r2SCAN meta-GGA predicts that Al3Ni2Y (space group P6/mmm) has a width of the photon-energy range with hyperbolic dispersion of 0.00 eV and an average imaginary part of the interband relative permittivity (800–2500 nm) of 39.

r2SCAN meta-GGA predicts that MnRh5Pt2 (space group I4/mmm) has an electric field gradient (EFG) V_zz at manganese nuclei of 0.77 ×10²¹ V/m², a manganese electric field gradient (EFG) asymmetry parameter of 0.84, an absolute value of the nuclear quadrupole coupling constant of manganese of 6.11 MHz and a maximum manganese nuclear quadrupole resonance (NQR) frequency of 1.66 MHz.

r2SCAN meta-GGA predicts that Cl2ILi6N (space group C2/m) has a n(N 2p) per atom summed over filled states of 5.0, a mean energy of the filled nitrogen 2p states measured from the valence band edge of -0.25 eV, a n(I 5p) per atom summed over filled states of 5.6, a mean energy of the filled iodine 5p states measured from the valence band edge of -2.62 eV, a n(Cl 3p) per atom summed over filled states of 5.7 and a mean energy of the filled chlorine 3p states measured from the valence band edge of -4.18 eV.

r2SCAN meta-GGA predicts that Ru-99 Moessbauer spectrometry of FeRuScTa (space group F-43m) has a Ru isomer shift relative to Ru metal of 0.12 mm/s and an eQV_zz(Ru) of -0.02 mm/s.

r2SCAN+rVV10 gives MoO4Zn (space group C2/c) a shear modulus of 36.4 GPa, a Young's modulus of elasticity of 92.1 GPa, a negative ratio of transverse to axial strain of 0.27, a calculated density of 5.34 g/cm³, a bulk modulus under hydrostatic loading of 41.5 GPa and a universal anisotropy index A^U of 3.1. Measurements on MoO4Zn (P-1) find a density of 4.34 g/cm³.

r2SCAN meta-GGA predicts that Hf2WZn (space group P4/mmm) has an E_form of -0.10 eV atom⁻¹.

HSE06 hybrid DFT predicts that Na6SrCl8 (space group Fm-3m) has a theoretical minimum direct energy gap of 6.59 eV and a theoretical SOC-corrected band gap of 6.55 eV.

r2SCAN meta-GGA predicts that B2CaNi3 (space group P6422) has a CIE L* of 78, a CIELAB red-green coordinate a* of -2, a CIE 1976 b* coordinate of 9 and a CIELAB chroma of 9.